Simulation summary

[HSE06] Na2ZnSnSTe3 (Cm, no. 8) (remark: doubtful: it includes the strain energy of another functional's geometry): formation energy = -0.65 eV/atom
[vdW-DF3-opt1] Mo2Si3C5 (R3m), -1.5% uniaxial strain along [0001]: density of states within about 0.2 eV of the Fermi level = 0.338 states/eV per atom, energy relative to the unstrained cell = 3.433 meV/atom, uniaxial stress, positive in tension = -6.279 GPa
[r²SCAN] HfNiCuIn (F-43m, no. 216): density = 11.12 g/cm³, mean distance to the nearest neighbour = 2.721 Å, lattice constant a = 6.284 Å, mean distance from the Ni site to its 8 nearest neighbours = 2.721 Å
[r²SCAN] ordered Cd0.4Zn0.6O (R-3m, no. 166): formation energy = -1.40 eV/atom
[LDA] Hf2C (R-3m, no. 166): volume = 15.6 Å³/atom
[PET-OMat-S (machine-learned potential)] Al2ScZn (F-43m, no. 216) (remark: doubtful: the cell is unstable against strain in DFT): elastic constant C11 = 51.58 GPa, elastic constant C12 = 77.23 GPa, elastic constant C44 = 33.29 GPa
[LDA] MgLaNiSi2 (I-4m2, no. 119), using the MgLaPdSi2 cell parameters: density of states within about 0.2 eV of the Fermi level = 0.293 states/eV per atom
[r²SCAN] NaMoCl6 (R-3, no. 148): lowest optical phonon at the zone centre (negative if imaginary) = -363.4 cm⁻¹
[PBEsol] YAuZnIn (F-43m, no. 216): bulk modulus = 91 GPa
[PBEsol+D3(BJ)] Ag2ZnGeS4 (Pc, no. 7): formation energy = -0.48 eV/atom [measured: Ag2ZnGeS4 (phase not stated): formation enthalpy -449.2 kJ/mol, or -0.582 eV/atom (298 K)]
[r²SCAN] MgPt2Ga (I4/mmm): volume = 14.9 Å³/atom
[r²SCAN] VNbAs2P2 (Cm, no. 8), using the TaNbAs2P2 cell parameters: mean distance to the nearest neighbour = 2.530 Å, mean distance from the V site to its 11 nearest neighbours = 2.782 Å
[rVV10] ordered Ta0.75Nb0.25Se2 (R-3m, no. 166): elastic constant C33 = 54.24 GPa, elastic constant C44 = 6.15 GPa, highest zone-centre vibration of the computed cell = 266.8 cm⁻¹, energy of mixing from TaSe2 and NbSe2 in the R-3m structure = -1.459 meV/atom, Poisson's ratio (Hill average) = 0.289
[MACE-MPA-0 (machine-learned potential)] H4SnNBr3 (R3): lowest optical phonon at the zone centre (negative if imaginary) = 41.31 cm⁻¹
[HSEsol+SOC] Ni2Ag5 (C2/m): density of states within about 0.2 eV of the Fermi level = 0.297 states/eV per atom
[r²SCAN] AgCu2AsTe4 (I-42m, no. 121): formation energy = -0.05 eV/atom
[r²SCAN+D3(BJ)] ZrS2 (R-3m), +1.5% biaxial strain in the (0001) plane: lattice constant a = 3.729 Å, lattice constant c = 17.72 Å, density = 3.627 g/cm³, mean distance to the nearest neighbour = 2.575 Å, shortest distance from S to its first shell of neighbours = 2.575 Å, longest distance from S to its first shell of neighbours = 2.575 Å [measured: unstrained ZrS2 (P-3m1): density 3.78 g/cm³]
[HSE06] ZnSb2 (I4_122, no. 98), using the CdSb2 cell parameters: lowest optical phonon at the zone centre (negative if imaginary) = 39.15 cm⁻¹
[r²SCAN+rVV10] Zr3S3Se2Te (P3m1, no. 156): formation energy = -1.63 eV/atom
[PBEsol] Ir3ZnGa2 (P4/mmm, no. 123): volume = 13.6 Å³/atom
[r²SCAN] FrK2I2Cl (Cm): density = 3.639 g/cm³, mean distance to the nearest neighbour = 3.428 Å, lattice constant a = 26.38 Å, lattice constant b = 4.987 Å, lattice constant c = 8.674 Å, β of the conventional cell = 109.2 °
[MACE-MPA-0 (machine-learned potential)] YZn2Ge2 (P-3m1, no. 164): lowest optical phonon at the zone centre (negative if imaginary) = 62.66 cm⁻¹
[HSE06] Ti4O (Pm-3m, no. 221), using the Zr4O cell parameters (remark: without LO-TO splitting): highest zone-center phonon = 275 cm-1
[GFN1-xTB (tight binding)] GaAl3As3Sb (P3m1, no. 156), ε_biax = -1.2% in the (0001) plane: volume = 22.8 Å³/atom